- orthorhombic Cu2Ag2EuLaGe4 (C222, #21): SevenNet-0 (machine-learned potential) V/N 19.8 Å3/atom